WZrN2 in P-6
functional: PET-MAD-S 1.6 (machine-learned potential)
arithmetic mean of the Voigt and Reuss shear moduli: 151.1 GPa
E_Hill: 384.7 GPa
c11: 448.6 GPa
c12: 203.1 GPa
c13: 171.4 GPa
c33: 558.4 GPa